Calculated properties

A neutral C vacancy (next to 3 Mo and 1 Si) in WMoSi2C4 (P3m1) (32-atom cell, from the pure elements) was studied in MACE-MPA-0 (machine-learned potential), where its energy of formation equals 0.72 eV. Within MACE-MPA-0 (machine-learned potential), a neutral Cu-on-Ca antisite in HgBa2Ca2Cu3O8 (P4/mmm) (32-atom cell, from the pure elements) is found to have an energy of formation of 6.42 eV.